{"formula": "Hf2AlGe4", "sg": "#115", "xc": "r2SCAN", "Fermi-level density of states g(E_F) in the presence of SOC [per eV per atom]": 0.22}
{"formula": "In3AsS3", "sg": "#8", "xc": "r2SCAN+rVV10", "electron density-of-states effective mass [m_0]": 0.15, "conduction band effective density of states N_c at 300 K [per cm³]": 1.4e+18, "energy of the next conduction band above the lowest one [eV]": 1.01, "m_h* [m_0]": 0.80, "hole DOS effective mass [m_0]": 2.4, "N_V (300 K) [per cm³]": 9.5e+19}
{"formula": "PdAsS", "sg": "#60", "xc": "HSE06", "computed bandgap [eV]": 1.46}
{"formula": "Ca2InSbN", "sg": "#123", "xc": "r2SCAN", "EFG tensor eigenvalue V_zz for N [×10²¹ V/m²]": 8.66, "EFG asymmetry parameter η at the N site": 0.00, "modulus of the nitrogen nuclear quadrupole coupling e²Qq/h [MHz]": 4.28, "highest-frequency N NQR line [MHz]": 3.21}
{"formula": "Ca2Pt2Au", "sg": "#15", "xc": "r2SCAN", "cell volume per atom [Å^3/atom]": 21.3}
{"formula": "ZrTiO4", "sg": "C2/m", "xc": "r2SCAN", "E_f [eV per atom]": -3.46, "observed": "ZrTiO4 (Pbcn): formation enthalpy = -2024.1 kJ/mol (298 K)"}
{"formula": "LiPbRu2O8", "sg": "#12", "xc": "r2SCAN", "μ_Ru [Bohr magnetons]": 0.59}
{"formula": "Tl4ErY3S8", "sg": "#166", "xc": "r2SCAN+rVV10", "distance between the nearest erbium and sulfur atoms [Å]": 2.72, "distance between the nearest yttrium and sulfur atoms [Å]": 2.74, "distance between the nearest thallium and sulfur atoms [Å]": 3.21}